GaAl3PSb3 (Amm2) was studied in PET-MAD-S 1.6 (machine-learned potential), where its bulk modulus equals 57 GPa.
Within LDA, a neutral S-on-Se antisite (site 1 of 5) in Zr2Sn2S3Se5 (P1) (24-atom cell) is found to have a computed widest gap near the Fermi level of 0.281 eV and a computed gap between filled and empty levels of 0.281 eV.
Within r²SCAN, a neutral antimony antisite on the lithium site (Sb_Li) in LiSb (P4/mmm, No. 123) (calculated in a cell of 32 atoms) is found to have a mean outward shift of the defect site's first shell of neighbours of 0.078 Å and a largest shift of a host atom of 0.092 Å.
Within PBE+D3(BJ), In2AlPSb2 (Cm, No. 8) (remark: doubtful: it includes the strain energy of another functional's geometry) is found to have a formation energy of -0.11 eV/atom.
Within HSE03, the (001) surface of InNbO4 (indium niobate) (P2/c, No. 13) (5.1 Å thick film) is found to have a computed smallest direct gap of 4.073 eV.
The (11-20) surface of AgCoO2 (silver cobalt oxide) (R-3m, No. 166) (8.5 Å thick film) was studied in PBEsol, where its ionization energy equals 4.50 eV.
Within HSE06, a 2D sheet of Ti3SnS8 is found to have an electron affinity of 6.08 eV.
Within PBE, the (110) surface of CsCl-type CoFe (8.0 Å thick film) is found to have a net magnetic moment of 2.25 μB/atom.
Within PET-OMAD-S (machine-learned potential), Ga3As2Sb (Imm2, No. 44) is found to have a volume of 24.5 Å³/atom.
A 2D sheet of BaSnF4 (barium tetrafluorostannate) (P4/nmm, No. 129) (2-layer stack) was studied in PBE+D3(BJ), where its electron affinity equals 2.20 eV.
The (11-20) surface of ordered Ga0.5Al0.5P (P3m1, No. 156) (5.8 Å thick film) was studied in HSE06@PBE, where its electron affinity equals 4.32 eV.
Within PBEsol, ordered Cs0.5Rb0.5H (P4/mmm, No. 123) is found to have a density of 3.203 g/cm³, a mean distance to the nearest neighbour of 3.054 Å, a mean distance from Rb to its 6 nearest neighbours of 3.057 Å and a mean distance from Cs to its 6 nearest neighbours of 3.057 Å.
Within LDA, the (11-20) surface of NiGe (R-3m) (5.6 Å film) is found to have a work function of 4.52 eV.
Si substituting for Ga in Al2InGaO6 (R3) (1 in 4) was studied in PBEsol, where its computed widest gap near the Fermi level equals 2.931 eV and its computed gap between filled and empty levels equals 0.000 eV.
A bismuth dopant on a tin site (Bi_Sn) in SrSnS3 (Pnma, No. 62) (sublattice concentration 1/8) was studied in r²SCAN (remark: doubtful: the moment doesn't fit the electron count, so bands are partly filled on this k-mesh), where its net spin moment of the cell equals 0.778 μB and its largest spin moment on one atom equals 0.105 μB.
PdIn (P4/mmm, No. 123) (with +1% equibiaxial strain applied parallel to (001)) was studied in PBE, where its density of states within about 0.4 eV of the Fermi level equals 0.387 states/eV per atom.
Within LAK, the (10-10) surface of PbSnS2 (R-3m) (4.8 Å film) is found to have a computed band gap of 1.13 eV. Experiment gives bulk PbSnS2 (Pnma) an optical gap of 1.05 eV.
3C-SiC (F-43m) was studied in PBE, where its mean electronic relative permittivity equals 7.003, its long-wavelength refractive index (mean over directions) equals 2.646 and its birefringence (extraordinary less ordinary index) equals 0.000. In the lab, it shows an electronic permittivity of 6.52 (3C, 300 K) and a refractive index of 2.65 (cubic, at 589 nm). In the lab, SiC (moissanite, P63mc) shows a size of the birefringence of 0.043 (synthetic).
A tantalum dopant on a titanium site (Ta_Ti) (next to 4 Ge, 2 Si and 6 Ti) in TiVSiGe (Pmm2, No. 25) (sublattice concentration 1/8) was studied in PET-OMat-S (machine-learned potential), where its substitution energy equals 0.61 eV.
Within PBE, the (100) surface of CoCuAl (I4mm) (7.2 Å film) is found to have a mean distance to the nearest neighbour of 2.444 Å, a distance between the film's outermost nuclei of 5.926 Å and a shortest distance between two atoms of 2.426 Å.
A film, in (101) orientation, of Al2Cu (thickness of about 10 Å, with substitution of the outermost Cu by Ru) was studied in PW91, where its density of states within about 0.2 eV of the Fermi level equals 0.382 states/eV per atom.
The (100) surface of Mg3RuC4 (Immm) (3.4 Å film) was studied in PBEsol (remark: doubtful), where its density of states within about 0.2 eV of the Fermi level equals 0.356 states/eV per atom.
Within LDA, YIn3Ga3AlN8 (Pm, No. 6) is found to have a formation energy of -0.74 eV/atom.
Within HSE06@PBE, MgHgZnS3 (P3m1, No. 156) is found to have a computed smallest direct gap of 1.915 eV.
Within GFN1-xTB (tight binding), ordered Zr0.25Ti0.75O2 (Immm, No. 71) is found to have a volume of 9.8 Å³/atom.
The (0001) surface of corundum-type indium(III) oxide (R-3c, No. 167) (4.9 Å thick film) was studied in PBE+D3(BJ), where its ionization energy equals 5.68 eV. When In2O3 (Ia-3) is measured, the ionisation energy is 8.15 eV.
A 2D sheet of TiMoS4 (Cm, No. 8) (1L) was studied in PBEsol, where its density of states within about 0.2 eV of the Fermi level equals 0.545 states/eV per atom.
The (110) surface of K2Zn6O7 (P42/mnm, No. 136) (7.7 Å thick film) was studied in TPSS (remark: doubtful: the gap is so narrow that the bands may be crossed or inverted), where its computed band gap equals 0.08 eV.
Neutral hydrogen at an interstitial site (H_i) in SnSi2Ge3 (P3m1, No. 156) (48-site supercell, all Δμ = 0 relative to the elemental phases) was studied in PBEsol, where its formation energy equals 0.81 eV.
The (110) surface of TiSnS4 (Imma, No. 74) (10.2 Å thick film) was studied in LDA, where its electron affinity equals 5.45 eV.
A lead dopant on a cobalt site (Pb_Co) in O3-LCO (biaxial ε∥ = +2% on (0001), doping level 1/13) was studied in r²SCAN (remark: doubtful: it includes the strain energy of another functional's geometry), where its substitution energy equals 7.46 eV.
The (001) surface of FeSi-type RuGe (7.2 Å thick film) was studied in HSE06, where its work function equals 4.69 eV.